Calculated properties

When Mg at the Ga position adjacent to Mn at the Ga position (Mg_Ga–Mn_Ga) in wurtzite GaN (P6₃mc) (charge 0, spin 3/2, about Cs symmetry, nucleus: Ga with 4 N at 1.90 to 2.01 Å, 3.23 Å from the atom with the most spin, mean of 2 alike) is calculated with PBEsol on HSE06 geometries, the ⁶⁹Ga quadrupole coupling constant is 17.7 MHz and the spin-up minus spin-down electron count in the atom's Voronoi cell is 0.013 electrons.

We ran r2SCAN on HSE06 geometries on Be at the Ga position adjacent to F at the O position (Be_Ga–F_O) in β-Ga₂O₃ (C2/m) (charge +1, spin 1/2, on the Ga site with 4 O at a mean 1.84 Å and the O site with 3 Ga at a mean 1.91 Å, about C1 symmetry, nucleus: Ga with 4 O at 1.83 to 1.87 Å, 3.25 Å from the atom with the most spin) and found that its ⁶⁹Ga quadrupole coupling constant is 20.1 MHz and its spin-up minus spin-down electron count in the atom's Voronoi cell is -0.003 electrons.